crystal & symmetry & system & functional & remark & result \\
\hline
alpha-quartz SiO2 & P3221 & P on Si's site, charge +1, C2 symmetry, atom: the defect's P, with 4 O as neighbours & DFT-r2SCAN & - & on-site force constant (stiffest axis, with all other atoms held) 69.3 eV/Å²; on-site force constant (middle axis, with all other atoms held) 65.7 eV/Å²; on-site force constant (softest axis, with all other atoms held) 64.2 eV/Å² \\
monoclinic HfO$_2$ & #14 & oxygen self-interstitial adjacent to an oxygen self-interstitial, charge +1, at a 3-fold site of O, C1 symmetry, atom: the defect's O with the shorter distance to its nearest O, with 1 O and 3 Hf as neighbours & DFT-r2SCAN & - & on-site force constant (stiffest axis, with all other atoms held) 25.6 eV/Å²; on-site force constant (middle axis, with all other atoms held) 12.9 eV/Å²; on-site force constant (softest axis, with all other atoms held) 5.35 eV/Å² \\
sinoite (Si$_2$N$_2$O) & - & antisite oxygen on the nitrogen sublattice adjacent to a hydrogen interstitial, charge 0, C1 symmetry, atom: the defect's O, with 2 Si as neighbours & DFT-r2SCAN & - & on-site force constant (stiffest axis, with all other atoms held) 48.6 eV/Å²; on-site force constant (middle axis, with all other atoms held) 17.8 eV/Å²; on-site force constant (softest axis, with all other atoms held) 6.21 eV/Å² \\
4H-SiC & #186 & boron replacing silicon adjacent to antisite carbon on the silicon sublattice, 4H polytype, charge +1, C1 symmetry, atom: the defect's C, with 4 C as neighbours & DFT-r2SCAN & the structure may be metastable in r2SCAN; the structure changed as it relaxed; further local modes may be missing & on-site force constant (stiffest axis, with all other atoms held) 31.7 eV/Å²; on-site force constant (middle axis, with all other atoms held) 22.8 eV/Å²; on-site force constant (softest axis, with all other atoms held) 9.59 eV/Å² \\
diamond cubic Si & Fd-3m & B on Si's site next to Ge on Si's site, charge -1, C3v symmetry, atom: the defect's B, with 3 Si and 1 Ge as neighbours & DFT-r2SCAN & - & on-site force constant (stiffest axis, with all other atoms held) 13.4 eV/Å²; on-site force constant (middle axis, with all other atoms held) 13.4 eV/Å²; on-site force constant (softest axis, with all other atoms held) 11.5 eV/Å² \\
β-Si$_3$N$_4$ & #176 & boron replacing silicon, charge 0, Cs symmetry, atom: the defect's B, with 4 N as neighbours & DFT-r2SCAN & - & on-site force constant (stiffest axis, with all other atoms held) 23.3 eV/Å²; on-site force constant (middle axis, with all other atoms held) 22.6 eV/Å²; on-site force constant (softest axis, with all other atoms held) 10.2 eV/Å² \\
monoclinic ordered Hf$_{0.5}$Zr$_{0.5}$O$_2$ & #7 & oxygen vacancy adjacent to a hydrogen interstitial, polar orthorhombic phase, Hf and Zr in alternate (001) planes, charge -1, at a 4-fold site of O, C1 symmetry, atom: the defect's H, with 1 Hf, 2 Zr and 3 O as neighbours & DFT-r2SCAN & - & on-site force constant (stiffest axis, with all other atoms held) 9.36 eV/Å²; on-site force constant (middle axis, with all other atoms held) 4.58 eV/Å²; on-site force constant (softest axis, with all other atoms held) 1.16 eV/Å²; harmonic zero-point energy with H less that with D 58 meV \\
α-Al$_2$O$_3$ & #167 & nitrogen replacing oxygen adjacent to an oxygen vacancy, charge -1, C1 symmetry, atom: the defect's N, with 4 Al as neighbours & DFT-r2SCAN & - & on-site force constant (stiffest axis, with all other atoms held) 37.1 eV/Å²; on-site force constant (middle axis, with all other atoms held) 28.0 eV/Å²; on-site force constant (softest axis, with all other atoms held) 16.3 eV/Å² \\